With HSE, we obtain for a C-on-Zn substitution in zinc blende ZnSe [F-43m] (remark: a charge may not be stable; the host's gap may be too narrow) a transition level above valence band (-1/-2) of 2.23 eV and a transition level below conduction band (-1/-2) of 0.19 eV.
With HSE, we obtain for a Tc-on-Zr substitution in monoclinic zirconium(IV) oxide [P2₁/c] (total magnetization (μB): 2 for q = -1, 1 for q = -2) (remark: the spin is unsure) a transition level above valence band (-1/-2) of 4.77 eV and a transition level below conduction band (-1/-2) of 0.52 eV.
Calculations on a complex of an O-on-C substitution and a Si-on-C antisite in 4H-carborundum [P6₃mc] (most favourable atomic arrangement for each defect charge) with DD-r2SCAN (remark: its two charges lie on unlike sites or axes; not checked against measurements) yield a transition level above valence band (+2/0) of 1.71 eV, a pressure coefficient of the transition level's height above the valence band (+2/0) of 7 meV/GPa and a pressure coefficient of the transition level's depth below the conduction band (+2/0) of -4 meV/GPa.
Calculations on a Cr interstitial defect in quartz (silicon(IV) oxide) [P3₂21] with DD-RSH-CAM (remark: a lower state may be missing; less sure for a partly filled d or f shell; a charge may not be stable; the host's gap may be too wide; this method missed its lab check) yield a transition level above valence band (0/-1) of 9.39 eV, a transition level below conduction band (0/-1) of 1.57 eV, a transition level below conduction band (-1/-2) of 1.56 eV and a transition level below conduction band (-2/-4) of 0.18 eV.
With HSE, we obtain for N on O's site next to Y on Hf's site in monoclinic HfO2 [P21/c] (in its lowest form at each charge) (remark: not checked against measurements) a transition level above valence band (+4/+3) of 0.70 eV, a pressure coefficient of the transition level's height above the valence band (+4/+3) of -27 meV/GPa and a pressure coefficient of the transition level's depth below the conduction band (+4/+3) of 27 meV/GPa.
With HISS, we obtain for interstitial N in zinc-blende GaAs [F-43m] (net spin 1 μB at charge 0 and 0 μB at charge -1) (remark: this method missed its lab check) a transition level above valence band (0/-1) of 1.15 eV and a transition level below conduction band (0/-1) of 0.57 eV.
With PBEsol on r2SCAN geometries, we obtain for interstitial Ti in amorphous Si₄O₅N₂ (lowest-energy site per supercell, averaged over supercells) (remark: not checked against measurements; a learned potential made the glass; charge or spin leaves the guest in some cells; an electronic state is unsure) a transition level above valence band (+3/+2) of 0.19 eV and a transition level above valence band (+2/+1) of 0.87 eV.
Calculations on a vanadium-on-La substitution in hexagonal lanthanum sesquioxide (total spin moment of 3 μB in the -1 charge state and 4 μB in the -2 charge state, with a metastable structure in the -1 charge state) with HSE (remark: it has rearranged away from the named sites) yield a transition level above valence band (-1/-2) of 4.66 eV and a transition level below conduction band (-1/-2) of 0.58 eV.